DFT results

| compound | functional | remark | thermodynamic threshold (T = 0 K) [eV] |
|---|---|---|---|
| electron-impact dissociative attachment of CrO<sub>2</sub>I<sub>2</sub> gas forming CrO<sub>2</sub>I and I⁻ | r²SCAN-D4//ωB97X-D3(BJ) | not checked against measurements; the double hybrid and the other functionals disagree | -0.80 |
| dissociative ionization of gaseous InH<sub>3</sub>(NH<sub>3</sub>) by electron impact to give InH<sub>3</sub> + NH<sub>3</sub>⁺ + 2 e⁻ | PBE0-D3(BJ)//ωB97X-D3(BJ) | not checked against measurements | 10.73 |